Simulation summary

tetragonal Ba2Ni4Zn3Ga (P-4m2) / r²SCAN / density of electronic states g(E) within roughly 0.2 eV on either side of the Fermi level: 0.550 states/eV per atom
cubic Fe3Cu (Pm-3m) / LDA / calculated band gap: 0.0 eV
tetragonal Hf2FePdP2 (P-4m2) / B1WC / average volume per atom: 16 Å3/atom
orthorhombic Sr2CoO3H (Immm) / GGA-PBEsol / lowest zone-center optical phonon frequency (negative if imaginary): 128.3 cm-1
orthorhombic Co6Fe3Al2In (Immm), -2.25% uniaxial strain along [100], other dimensions held / HSE / calculated band gap: 0.0 eV
monoclinic Zr5NbC5 (C2/m), +0.75% uniaxial strain along [001] / HSE / calculated band gap: 0.0 eV
monoclinic HfPt2S2Se4 (Cm) / r²SCAN+rVV10 / calculated minimum vertical band gap: 1.064 eV
tetragonal V3B2 (P4/mbm), +0.8% biaxial strain in the (001) plane / HSE / density of electronic states g(E) within roughly 0.2 eV on either side of the Fermi level: 0.238 states/eV per atom
trigonal CoTeBr (P3m1) / r²SCAN / mh* (harmonic average over directions): 1.609 m_0
CrZn3Se4 (P-43m), spins alternating (001) planes / r²SCAN (remark: doubtful: it includes the strain energy of another functional's geometry) / energy relative to the FM-initialized state: 29.54 meV per Cr atom
HfTi3Se8 (C2/m) / GGA-PBEsol / average volume per atom: 22 Å3/atom
tetragonal Ti2Nb2WRu3 (P4mm) / rMS-RPBEl / average volume per atom: 15 Å3/atom
cubic PuGe3 (Pm-3m) / GGA-PBEsol (remark: not the ground state) / ρ_calc: 10.49 g/cc / mean nearest-neighbour (NN) spacing: 2.957 Å / unit-cell parameter a: 4.181 Å / ⟨d⟩ from the Ge site to its 12 NNs: 2.957 Å; vs lab value: density = 10.07 g/cm³ (AuCu3 type, X-ray), a = 4.223 Å (cubic)
monoclinic Ca2USb2O10 (C2/m) / HSE / ρ_calc: 5.583 g/cc / mean nearest-neighbour (NN) spacing: 1.924 Å / unit-cell parameter a: 13.36 Å / cell parameter along the b axis: 5.757 Å / c-axis length: 5.663 Å / conventional unit-cell parameter β: 99.71 deg
trigonal Ga6NP4As (P3m1), at 10 GPa / sX-LDA / calculated band gap: 0.0 eV
orthorhombic La4RhAg3 (Pmm2), -2.25% biaxial strain in the (100) plane / HSE / density of electronic states g(E) within roughly 0.2 eV on either side of the Fermi level: 0.664 states/eV per atom / strain energy Es: 5.567 meV atom⁻¹ / average of the two in-plane principal stresses (tension taken as positive): -1.459 GPa
tetragonal TaTiSi (P4/nmm) / HSE / density of electronic states g(E) within roughly 0.2 eV on either side of the Fermi level: 0.385 states/eV per atom
tetragonal Pb4SnSeTe4 (I4/mmm) / GFN1-xTB (tight binding) (remark: without LO-TO splitting) / highest phonon wavenumber at q = 0 (without LO–TO splitting): 193 cm-1
TaMnNi5Rh (Pmmm), +0.8% uniaxial strain along [010] / GGA-PBEsol / density of electronic states g(E) within roughly 0.2 eV on either side of the Fermi level: 0.758 states/eV per atom / spin polarization P close to the Fermi level: 7.95 % / largest local magnetic moment (spin contribution): 3.312 μ_B / strain energy Es: 0.585 meV atom⁻¹ / σ (uniaxial, tension positive): 2.172 GPa
orthorhombic Ag2AuCu5 (Amm2) / r²SCAN / average volume per atom: 14 Å3/atom
β-Ga2O3 (C2/m) / LDA (remark: doubtful: it includes the strain energy of another functional's geometry) / E_f: -2.2 eV per atom; vs lab value: formation enthalpy = -1079 kJ/mol, or -2.237 eV/atom
FeCoRuGe (P3m1), P3m1 order with 33% unlike pairs / HSE / density of electronic states g(E) within roughly 0.4 eV on either side of the Fermi level: 0.212 states/eV per atom / spin polarization P close to the Fermi level: 57.64 % / largest local magnetic moment (spin contribution): 3.449 μ_B
purple plague (AuAl2) / GGA-PBEsol / R(589 nm): 23.29 % / index of refraction at 589 nm: 1.896 / extinction coefficient at 589 nm: 1.225 / index of refraction at 193 nm: 0.727 / extinction coefficient at 193 nm: 1.998
W2MnPtNi2 (P4mm) / r²SCAN (remark: not the ground state) / net magnetization: 0.7 μ_B/atom